According to GGA-PBEsol, Fe2Si8As3P5 in P1, no. 1 has a volume of 16.3 Å³/atom.

According to HSE, a (10-10)-oriented film of CaLa2Te3 (about 12 Å thick ({211} on the underlying cubic axes), with Y for the outermost La) has a work function of 3.54 eV.

According to r²SCAN, V substituting for Si in TaSi2 in P3212 (1 in 18) has a lattice constant a of 4.770 Å, a lattice constant c of 6.625 Å, a mean distance from the doped site to its 14 nearest neighbours of 2.837 Å and a change in volume per atom of 0.610 %.

According to HSE12, a two-dimensional crystal of Ti2PdS6 in P-1, no. 2 (3 layers) has a theoretical band gap of 1.40 eV.

According to GGA-PBEsol, NbMo4 in Fmmm has an elastic Debye temperature of 441.5 K. In experiments on Nb0.2Mo0.8 (alloy, bcc, Im-3m), the Debye temperature is 461 K (calorimetric).

According to vdW-DF2, a Ta-for-Hf substitution in Hf3Zn3N in Fd-3m, no. 227 (1 in 12) (remark: doubtful: it includes the strain energy of another functional's geometry) has a substitution energy of 0.66 eV.

According to r²SCAN+SOC, LaAg3Al(1 0 0) in I4mm, no. 107 (6.4 Å film) has a work function of 3.44 eV.

According to HISS, a (100)-oriented film of Zr3Ta2C5 (about 14 Å thick ({211} on the underlying cubic axes), with Mo for the outermost Ta) has a density of states within about 0.2 eV of the Fermi level of 0.241 states/eV per atom.